DFT results

Compound, Case, Theory, Length of the new Ge-Br bond in the product [Å], Length of the new Ge-H bond in the product [Å]
"(100)-oriented germanium (2×1 surface, 1 OH + 1 H on each dimer, all OH on one side of the dimer row)", "etch step (*Ge)2(*GeH)Ge(OH) + HBr(g) → (*Ge)2GeBr(OH) + *GeH2 (HBr breaking the Ge-Ge dimer bond), at the Ge coordinated before reaction to one O (1.80 Å) and three Ge (2.44, 2.45, 2.51 Å), the 2.51 Å bond breaking, 1.28 nm² cell", r2SCAN+rVV10, 2.36, 1.52